Compound & Space group & System & Functional & Remark & Formation energy [eV per atom] & measured \\
\hline
Ruddlesden-Popper Ba$_{2}$PbO$_{4}$ & #139 & - & GGA-PBE & - & -1.97 & - \\
ordered Hf$_{0.5}$Ti$_{0.5}$N & #129 & - & PET-OMAD-S (machine-learned potential) & - & -1.93 & - \\
Hf2TaC3 & P-3m1 & - & GGA-PBEsol & - & -0.95 & - \\
Bi3 Pd6 Sb1 Se4 & #8 & - & GGA-PBE & - & -0.36 & - \\
Ga1 Hf1 Zn1 & #189 & - & DFT-LDA & doubtful: it includes the strain energy of another functional's geometry & -0.33 & - \\
C2 Si1 Ti1 & #186 & - & GGA-PBEsol & doubtful: it includes the strain energy of another functional's geometry & -0.08 & - \\
Li1 Na2 Sn1 & #194 & - & PET-OMat-S (machine-learned potential) & - & -0.19 & - \\
Nb1 O4 Ti1 & #65 & - & GGA-PBEsol & - & -2.89 & - \\
Sb2 Se2 Te1 & #160 & - & r²SCAN+D4 & doubtful: it includes the strain energy of another functional's geometry & -0.23 & - \\
Ga1 In2 N3 & #156 & - & PET-OMat-S (machine-learned potential) & - & -0.08 & - \\
ordered Co$_{2}$Hf$_{0.5}$Zr$_{0.5}$Si$_{2}$ & #12 & - & GGA-PBEsol & - & -0.86 & - \\
Ge3 N4 & #159 & - & r²SCAN & doubtful: it includes the strain energy of another functional's geometry & -0.16 & Ge3 N4 (phase not stated): formation enthalpy -15.1 kcal/mol (298 K) \\
BaSr3Te4 & Pm-3m & - & GGA-PBEsol & - & -1.73 & - \\
Al3 N6 Sc2 Y1 & #8 & - & GGA-PBE & - & -1.30 & - \\
Ga3 O7 P1 & #160 & - & SevenNet-0 (machine-learned potential) & - & -2.02 & - \\
In1 O3 Sc1 & #12 & - & MACE-MPA-0 (machine-learned potential) & - & -2.65 & - \\
NbVAsP & Imm2 & - & SevenNet-0 (machine-learned potential) & - & -0.65 & - \\
ordered In$_{0.5}$Ga$_{0.5}$Sb$_{0.75}$P$_{0.25}$ & #42 & - & PET-MAD-S 1.6 (machine-learned potential) & - & -0.24 & - \\
Mg2CdCl6 & P-31m & - & SevenNet-0+D3(BJ) (machine-learned potential) & - & -1.78 & - \\
PtPdSi2 & P21/m & - & GGA-PBE & - & -0.61 & - \\
Cl2 Fe1 & #166 & two-dimensional crystal, 1 ML & rev-vdW-DF2 & - & -0.79 & - \\
GaAlN2 & P3m1 & - & PET-MAD-S 1.6 (machine-learned potential) & - & -1.16 & - \\
ordered W$_{0.5}$Mo$_{0.5}$O$_{3}$ & #26 & two-dimensional crystal, 1 ML & optB86b-vdW & doubtful: it includes the strain energy of another functional's geometry & -2.12 & - \\
Bi1 Sb1 Se1 Te2 & #160 & - & PET-OMAD-S (machine-learned potential) & doubtful: it includes the strain energy of another functional's geometry & -0.24 & - \\